DFT results

According to r²SCAN, monoclinic Ta4Ge (space group P21/c) has a mass density of 14.98 g/cm^3, a ΔE vs. competing phases of 121 meV atom⁻¹, a cohesive energy of 7.28 eV atom⁻¹ and a N(E_F) of 0.60 per eV per atom. At the r²SCAN level, Ag2CrSi (space group P4mm) shows a magnetic moment per atom of 0.06 μ_B/atom. According to r2SCAN+U, monoclinic Al9Fe21O40 (space group C2) has a maximum atomic magnetic moment μ_max of 4.00 μ_B, a net magnetization of 1.38 T and an E(lowest non-FM order) − E(FM) of -31 meV per magnetic atom. At the HSE06+D3 level, N2SeS2Cl (space group Pbca) shows a magnetic moment per atom of 0.00 μ_B/atom. At the r²SCAN level, rhombohedral Ti5B8C (space group R-3m) shows an elastic shear modulus of 255.8 GPa and an elastic modulus (E) of 577 GPa. At the r²SCAN level, tetragonal MoLuGe (space group I4/mmm) shows a mass density of 10.14 g/cm^3, a ΔE vs. competing phases of 62 meV atom⁻¹, a cohesive energy of 5.15 eV atom⁻¹ and a N(E_F) of 0.65 per eV per atom. According to the RPA on a reaction (on r2SCAN's orbitals, with some energies from r2SCAN), monoclinic Fe2P3O10Cl (space group C2) (reaction: cathode_Li) (remark: from its rivals) has an average discharge voltage to a 1.5 V cutoff vs. Li metal (RPA) of 2.88 V. At the r²SCAN level, La5YGe4 (space group P21/m) (remark: the magnetic order is undecided) shows a maximum atomic magnetic moment μ_max of 0.15 μ_B, a net magnetization of 0.00 T, a magnitude of the spin polarization at the Fermi level of 0.00 % and an E(lowest non-FM order) − E(FM) of -1 meV per magnetic atom. According to r²SCAN, hexagonal Ir3Ni2Th (space group P6/mmm) has an elastic shear modulus of 98 GPa and an elastic modulus (E) of 258 GPa. At the r²SCAN level, the (10-10) surface of hexagonal ZnMn3Nb3Si2 (space group P-62m) shows a specific surface energy of 2.24 J/m^2. At the HSE level, CaGeP2 (space group I-42d) shows a computed E_gap of 1.52 eV. According to HSE, orthorhombic BO (space group Pnnm) has a computed minimum direct band gap of 4.75 eV.